Calculations on Cu₅Mg (R32) with r2SCAN yield a room-temperature resistivity of 4.3 μΩ-cm.
Calculations on Hg3Zn3Se3STe2 (Cm) with PBEsol yield a cell volume per atom of 26.7 Å³ per atom.
Calculations on RbLiCdS2 (I-4m2) with HSE06 yield a cell volume per atom of 24.7 Å³ per atom.
With PBEsol, we obtain for BaZn₂GaGe (I4̄m2) (remark: without LO-TO splitting) a highest-frequency Γ mode without LO–TO splitting of 171 cm⁻¹.
With PBEsol, we obtain for wolframite-type InTaO₄ (remark: doubtful: two programs disagree under PBEsol) a lattice thermal conductivity (κxx + κyy + κzz)/3 at 300 K of 11.17 W/m-K and an orientation-averaged phonon thermal conductivity at 300 K for isotopically pure material of 11.18 W/m-K.
With HSE03, we obtain for BaLaZn₃In (P3m1) a theoretical Eg of 0.00 eV.
With r²SCAN+D3(BJ), we obtain for orthorhombic ZnSiN2 (Pna21) (-1% biaxial strain in the (001) plane) a cell volume per atom of 10.0 Å³ per atom.
With MACE-MPA-0 (machine-learned potential), we obtain for Sr₂Pd (I4/mmm) an enthalpy of formation of -0.41 eV/atom.
With HSE06, we obtain for Lu2Sc3In2N7 (R3m) a theoretical direct band gap of 2.334 eV.
Calculations on Al₃P₂As (C222) with PET-OMat-S (machine-learned potential) yield a B0 of 77 GPa.
Calculations on MgCoO2 (P4/mmm) with SOGGA (remark: not the ground state; without LO-TO splitting) yield a highest-frequency Γ mode without LO–TO splitting of 499 cm⁻¹.
Calculations on Ce2AuZnSi2 (P-6m2) with PBEsol (remark: doubtful) yield a DOS within ~0.2 eV of EF of 2.648 states/eV per atom.
With r2SCAN, we obtain for GaPOSeS2 (P1) (remark: doubtful) a harmonic average of the effective mass of holes over crystal directions of 1.372 m₀.
Calculations on MgSc₂SnO₆ (R3) (at a pressure of 8 GPa) with MACE-MPA-0 (machine-learned potential) yield a cell volume per atom of 11.3 Å³ per atom.
With PBEsol, we obtain for La₂Ni₃Ge (R3̄m) a DOS within ~0.2 eV of EF of 0.825 states/eV per atom, a Voigt–Reuss–Hill shear modulus of 25.15 GPa, a Young's modulus (Voigt–Reuss–Hill average) of 70.19 GPa, a single-crystal elastic constant C11 of 172.4 GPa, a single-crystal elastic constant C12 of 69.75 GPa and a single-crystal elastic constant C13 of 90.46 GPa.
Calculations on Sn3PtS4Se2Te2 (P1) with r²SCAN+D3(BJ) yield a lowest q = 0 optical phonon frequency ν_opt (minus sign if imaginary) of 59.88 cm⁻¹.